Simulation summary

Compound  Symmetry  Functional  Energy of formation [eV per atom]
NbFeNiRh intermetallic  No. 47  r2SCAN  -0.26
Y₂Ir₃Si (yttrium iridium silicide)  No. 194  r2SCAN  -1.00
Tl₅V₂Cl₁₂ (thallium vanadium chloride)  No. 2  r2SCAN+U+rVV10  -1.23
CrRbP₂O₅S₂  No. 5  r2SCAN  -1.94
HgMnGa₄Se₈ (mercury manganese gallium selenide)  No. 5  r2SCAN+rVV10  -0.68
Yb₂OS₂  No. 14  r2SCAN  -2.53
Na3Ca2UO6  C2/m  r2SCAN+U  -2.89
Ca₂NbN₃ (calcium niobium nitride)  No. 64  r2SCAN  -1.31
Ca₃Au₄In₂ intermetallic  No. 12  r2SCAN  -0.74
Ca2TiO4  Fddd  r2SCAN  -3.34
SrIr₂Ga₂ intermetallic  No. 70  r2SCAN  -0.67
Hf₄Co₃Rh intermetallic  No. 166  r2SCAN  -0.53
Cr₂MnIrN (chromium manganese iridium nitride)  No. 25  r2SCAN  -0.40
MgPt₉Al₂ intermetallic  No. 123  r2SCAN  -0.69
LaPt₃Ga₅ intermetallic  No. 62  r2SCAN  -0.88
RbY₅Se₈ (rubidium yttrium selenide)  No. 12  r2SCAN+rVV10  -2.13
BaHfSe₃ (barium hafnium selenide)  No. 20  r2SCAN+rVV10  -1.88
TlBi₂UO₈ (thallium bismuth uranium oxide)  No. 65  r2SCAN  -1.75
Li₂NbS₃ (lithium niobium sulfide)  No. 2  r2SCAN  -1.36
C14H8Cl2  P-1  r2SCAN+rVV10  -0.01
C20H15AuN2Sn  C2/c  r2SCAN+rVV10  0.10
KCdPdCl₆ (potassium cadmium palladium chloride)  No. 5  r2SCAN+rVV10  -1.26
Sc4RuInGa2  R-3m  r2SCAN  -0.61
(PH4)(HI2)  Cm  r2SCAN+rVV10  -0.07
SrSnSe₂ (strontium tin selenide)  No. 14  r2SCAN+rVV10  -1.42
Sc₆Rh₂Pd intermetallic  No. 69  r2SCAN  -0.64
Mo₃Cr₅ intermetallic  No. 65  r2SCAN  0.15
ScZrSi (scandium zirconium silicide)  No. 189  r2SCAN  -0.71
CaGd₂Te₄ (calcium gadolinium telluride)  No. 10  r2SCAN+rVV10  -1.71
Pt₄Cu₂In₂B (platinum copper indium boride)  No. 139  r2SCAN  -0.36
LaSrO₂Br  No. 63  r2SCAN  -3.17
GaBa₃S₄Br  No. 62  r2SCAN+rVV10  -2.13